{"compound": "zinc-blende CdTe", "space_group": "F-43m", "system": "In on Cd's site next to a vacancy of Te, charge -1", "method": "r2SCAN", "remark": "such values missed their lab check, which had only other elements", "initial-state contribution to the Cd 3d XPS binding-energy shift from the pristine crystal, averaged over 2 atoms 2.8 Å from the defect centre [eV]": -0.53, "initial-state ΔBE(Te 3d) vs. defect-free crystal (single atom at r = 3.7 Å from defect center) [eV]": -0.40, "initial-state ΔBE(Cd 3d) vs. defect-free crystal (single atom at r = 3.7 Å from defect center) [eV]": 0.23, "initial-state contribution to the Te 3d XPS binding-energy shift from the pristine crystal, averaged over 2 atoms 3.8 Å from the defect centre [eV]": -0.43, "initial-state contribution to the Te 3d XPS binding-energy shift from the pristine crystal, averaged over 2 atoms 4.4 Å from the defect centre [eV]": -0.28, "initial-state contribution to the Te 3d XPS binding-energy shift from the pristine crystal, averaged over 2 atoms 4.8 Å from the defect centre [eV]": -0.41}